Computed values

Within DFT-r2SCAN, LaGaGe (I41md) is found to have a nearest-neighbour bond length d(Ga–Ge) of 2.43 Å and a nearest-neighbour bond length d(La–Ge) of 3.25 Å.
Within DFT-r2SCAN, Sc4RuAl (F-43m) is found to have an E_f of -0.4 eV per atom.